Compound  Case  Theory  Remark  Result
polar orthorhombic (Pca21) HfO2 with Al on 3.12% of the cation sites, Y on 3.12% of the cation sites and compensating vacancies on 1.56% of the O sites  stress-free, one quasi-random Hf30AlYO63 cell, uniform polarization reversal through the tetragonal structure  DFT-r2SCAN  not checked against measurements; the tetragonal structure is distorted  switching barrier 55.6 meV per formula unit; energy of the reversed state relative to the start, with the dopants left in place 11.8 meV per formula unit; spontaneous polarization (half the charge switched along c) 46.0 μC/cm²
gaseous Te(NH2)(NEt2)  name: amido(diethylamido)tellurium  ωB97X-D3(BJ)  -  zero-point energy 4.509 eV